aluminum nitride (AlN), O_N-V_Al associate, charge 0, spin 1, about Cs symmetry, nucleus: Al with 4 N at 1.87 to 1.89 Å, 1.87 Å from the atom with the most spin, mean of 2 alike, the higher in isotropic coupling's size of 2 such by PBEsol on HSE06 geometries → quadrupole coupling eQVzz/h of ²⁷Al 2.58 MHz, net spin on the atom (in its Voronoi cell) 0.002 electrons